First-principles data

1. bare Ag(111) surface, ordered monolayer of the alkyne C12H5F17 (R-C≡CH → RCC* + ½ H2, R = 1H,1H,2H,2H-perfluorodecyl), 2.32 molecules per nm², 1 per cell: r2SCAN+rVV10 on rev-vdW-DF2 geometries (remark: not checked against measurements) reaction energy per molecule relative to the uncoated surface and gas-phase molecules (negative = favorable) -0.98 eV, WF of the uncoated surface 4.52 eV
2. polar orthorhombic (Pca21) ZrO₂ with V on 6.25% of the cation sites and N on 3.12% of the anion sites, stress-free, one quasi-random Zr30V2O62N2 cell, single domain, axis 1 the long one and 3 along the polarization as counted from fluorite: r2SCAN+rVV10 (remark: not checked against measurements; functionals disagree widely) piezoelectric modulus d33 -2.2 pm/V, d33,f piezo coefficient of a clamped thin film (c-axis direction) -4.85 pm/V